Calculated properties

According to B3LYP-D4/C-PCM, the second transition state in the aqueous cleavage of the Si-Si bond of Si(SiH3)(OH)F-SiH3 (a cluster model of silicon) by water (3 further explicit waters, in pure water, associative path; at this point: Si-Si breaks and 3 H transfers) has a length of the Si–Si bond to the leaving group of 3.535 angstrom and an imag. freq. (abs. value) of 34 1/cm.